Formula  Symmetry  Theory  Result
Ca₂Pt₂In₃  No. 12  r²SCAN  R(450 nm) 50 %; R(550 nm) 55 %; R(633 nm) 59 %; R(650 nm) 60 %
Mg₂NiPd  No. 123  r²SCAN  Drude plasma frequency 6.29 eV; RMS Fermi velocity 8.44 ×10⁵ m/s; ρ0 × λ 11.3 ×10⁻¹⁶ Ω m²; smallest principal plasma frequency 6.21 eV; maximum plasma frequency 6.33 eV; product of bulk resistivity and mean free path (ρ0λ) along the optimal axis 11.0 ×10⁻¹⁶ Ω m²